{"formula": "corundum-type Ga₂O₃", "case": "Moᵢ defect", "xc": "r²SCAN", "Bader charge of the Mo atom in charge state +2 [e]": 1.50}
{"formula": "CO2 adsorbed on bare NiSi(010), in the setting Pnma, whose b is the shortest axis", "case": "coverage 0.89 per nm², intact", "xc": "vdW-DF2", "remark": "the thin slab distorts; the surface is metastable, as it has a lower form", "shortest O_ads–Si_surf bond distance [Å]": 1.71}
{"formula": "bare TiN(100) slab", "case": "reaction Ru(EtCp)2 → C14H17Ru* + H* (by C-H scission, on the surface's metal atoms; Ru(EtCp)2 = bis(ethylcyclopentadienyl)ruthenium) at a full inhibitor layer of trimethoxy(propyl)silane (bound by Si(nPr)(OMe)3 → SiC5H13O2* + CH3O*; 1.7 per nm²), 1.78 nm² supercell, gas pressure 10 Pa", "xc": "transition-state theory on optB88-vdW//r2SCAN+rVV10", "remark": "not checked against measurements; from a constrained structure, not a true saddle; other bonds change too; with estimated vibrations", "base-10 logarithm of the reverse rate coefficient in s⁻¹ at 250 °C": 12.6, "log10 of the fraction of impinging molecules that react at 250 °C": -18.2}
{"formula": "3C-SiC (F-43m) with P on 3.12% of the Si sites (1.5×10²¹ cm⁻³)", "case": "periodic array of neutral dopants, at the undoped r2SCAN lattice, no spin-orbit coupling", "xc": "TASK on r2SCAN geometries", "remark": "not checked against measurements", "ΔE_VBM (doped minus undoped, host cores aligned) [eV]": -0.055, "spectral weight retained by the valence band edge [%]": 99, "P-projected weight of the valence-band edge [%]": 0.8, "CBM shift upon doping, with host-core alignment [eV]": -0.094, "retained spectral weight at the conduction band minimum (CBM) [%]": 99, "P contribution to the conduction band minimum [%]": 4.5}